First-principles data

r2SCAN meta-GGA run on InNiSn [F4̄3m, cubic], neutral In on the Ni site, supercell of 24 atoms finished: average nearest-neighbor outward relaxation at the defect site = 0.205 angstrom, largest displacement magnitude among host-lattice atoms = 0.212 angstrom
HSE06 hybrid DFT run on LuSF [R3̄m, rhombohedral], (112̄0) surface plane, 7.8 Å thick film finished: ionization energy = 6.16 eV